Calculated properties

According to SevenNet-l3i5 (machine-learned potential), Sc4C2F in R-3m (remark: without LO-TO splitting) has a maximum zone-center phonon frequency (no LO-TO splitting) of 489 cm^-1.

At the PET-MAD-S 1.6 (machine-learned potential) level, TiMo3Ga2C2 in P3m1, no. 156 (remark: without LO-TO splitting) shows a maximum zone-center phonon frequency (no LO-TO splitting) of 594 cm^-1.

At the EAM (force field) level, Co2PdNi4 in R3m, no. 160 (remark: without LO-TO splitting) shows a maximum zone-center phonon frequency (no LO-TO splitting) of 308 cm^-1.

At the SevenNet-0 (machine-learned potential) level, Sc4Ru3Co in I4/mmm, no. 139 (remark: without LO-TO splitting) shows a maximum zone-center phonon frequency (no LO-TO splitting) of 276 cm^-1.

At the PET-OMat-S (machine-learned potential) level, Ir2Zn2B in P4/mbm, no. 127 (remark: without LO-TO splitting) shows a maximum zone-center phonon frequency (no LO-TO splitting) of 590 cm^-1.

According to PET-OMat-S (machine-learned potential), Li3Tl2Br5 in C2/m, no. 12 (remark: without LO-TO splitting) has a maximum zone-center phonon frequency (no LO-TO splitting) of 323 cm^-1.

At the DFT (PBEsol) level, YZn2Ge2 in Cmcm, no. 63 (remark: without LO-TO splitting) shows a maximum zone-center phonon frequency (no LO-TO splitting) of 225 cm^-1.

According to PET-OMAD-S (machine-learned potential), Ru3RhAl4 in I4/mmm, no. 139 (remark: without LO-TO splitting) has a maximum zone-center phonon frequency (no LO-TO splitting) of 362 cm^-1.

According to DFT (PBEsol), CaRuO3 in R-3c (remark: without LO-TO splitting) has a maximum zone-center phonon frequency (no LO-TO splitting) of 641 cm^-1.

According to r2SCAN meta-GGA, Ta3Nb4Co6 in R-3m, no. 166 (remark: without LO-TO splitting) has a maximum zone-center phonon frequency (no LO-TO splitting) of 310 cm^-1.

According to PET-MAD-S 1.6+D3(BJ) (machine-learned potential), SrAuBiSe3 in P21/m, no. 11 (remark: without LO-TO splitting) has a maximum zone-center phonon frequency (no LO-TO splitting) of 183 cm^-1.

At the DFT (PBEsol) level, RuSbAs in P21/c (remark: without LO-TO splitting) shows a maximum zone-center phonon frequency (no LO-TO splitting) of 270 cm^-1.

At the MACE-MPA-0 (machine-learned potential) level, Sr4Sn2Bi5 in P2/m (remark: without LO-TO splitting) shows a maximum zone-center phonon frequency (no LO-TO splitting) of 126 cm^-1.

At the SevenNet-0+D3(BJ) (machine-learned potential) level, double perovskite MgNd2TiO6 (remark: without LO-TO splitting) shows a maximum zone-center phonon frequency (no LO-TO splitting) of 686 cm^-1.

At the PET-OMAD-S (machine-learned potential) level, La3B4 in Immm, no. 71 (remark: without LO-TO splitting) shows a maximum zone-center phonon frequency (no LO-TO splitting) of 1135 cm^-1.

According to DFT (PBEsol), LaAuCuGa2 in P4/nmm (remark: without LO-TO splitting) has a maximum zone-center phonon frequency (no LO-TO splitting) of 230 cm^-1.

At the DFT (PBEsol) level, WPd5Cu4 in P4/mmm, no. 123 (remark: without LO-TO splitting) shows a maximum zone-center phonon frequency (no LO-TO splitting) of 244 cm^-1.

According to SevenNet-l3i5 (machine-learned potential), CaTl2I4 in C2/m (remark: without LO-TO splitting) has a maximum zone-center phonon frequency (no LO-TO splitting) of 152 cm^-1.

At the DFT (PBEsol) level, PtNi4Cu4 in I4/mmm, no. 139 (remark: without LO-TO splitting) shows a maximum zone-center phonon frequency (no LO-TO splitting) of 263 cm^-1.

According to DFT (PBEsol), Sr3Mg2Au3Sn in Amm2, no. 38 (remark: without LO-TO splitting) has a maximum zone-center phonon frequency (no LO-TO splitting) of 225 cm^-1.

According to PET-MAD-S 1.6 (machine-learned potential), Ag3BiTe4 in Pmn21, no. 31 (remark: without LO-TO splitting) has a maximum zone-center phonon frequency (no LO-TO splitting) of 140 cm^-1.

At the DFT (PBEsol) level, HfZr2NbN4 in R-3m (remark: without LO-TO splitting) shows a maximum zone-center phonon frequency (no LO-TO splitting) of 533 cm^-1.

According to DFT (PBEsol), ZrPtGe in P63mc, no. 186 (remark: without LO-TO splitting) has a maximum zone-center phonon frequency (no LO-TO splitting) of 231 cm^-1.

According to PET-OMat-S (machine-learned potential), Rh2NiAl in Fm-3m (remark: without LO-TO splitting) has a maximum zone-center phonon frequency (no LO-TO splitting) of 299 cm^-1.

According to DFT (PBEsol), Ag2CuIn4 in C2/m, no. 12 (remark: without LO-TO splitting) has a maximum zone-center phonon frequency (no LO-TO splitting) of 194 cm^-1.

According to EAM (force field), W4Mo3 in R3m, no. 160 (remark: without LO-TO splitting) has a maximum zone-center phonon frequency (no LO-TO splitting) of 246 cm^-1.

At the MACE-MPA-0 (machine-learned potential) level, Sc6GeTe5 in C2/m, no. 12 (remark: without LO-TO splitting) shows a maximum zone-center phonon frequency (no LO-TO splitting) of 226 cm^-1.

According to MACE-MPA-0 (machine-learned potential), RhNbO4 in P2/c, no. 13 (remark: without LO-TO splitting) has a maximum zone-center phonon frequency (no LO-TO splitting) of 676 cm^-1.

According to SevenNet-l3i5 (machine-learned potential), lanthanum lutetium oxide (LaLuO3) in P63/mmc, no. 194 (remark: without LO-TO splitting) has a maximum zone-center phonon frequency (no LO-TO splitting) of 570 cm^-1.

According to PET-MAD-S 1.6 (machine-learned potential), Cd4HgS3Se2 in Imm2 (remark: without LO-TO splitting) has a maximum zone-center phonon frequency (no LO-TO splitting) of 276 cm^-1.

According to DFT (PBEsol), In2S2Se in C2/c, no. 15 (remark: without LO-TO splitting) has a maximum zone-center phonon frequency (no LO-TO splitting) of 319 cm^-1.

At the PET-OMAD-S+D3(BJ) (machine-learned potential) level, ZrSe2Cl2 in C2/m (remark: without LO-TO splitting) shows a maximum zone-center phonon frequency (no LO-TO splitting) of 311 cm^-1.